DFT results

| Compound | Case | Theory | Remark | Quadrupole coupling C_Q of ¹⁷O [MHz] | Field-gradient asymmetry η |
|---|---|---|---|---|---|
| amorphous In-Ga-Zn-O (In:Ga:Zn = 3:1:2) | O atom (bonded to 2 In and 2 Zn at 2.00 to 2.26 Å), defect-free, quenched sample 4 | r2SCAN | such values missed their lab check; a learned potential made the glass | 2.47 | 0.51 |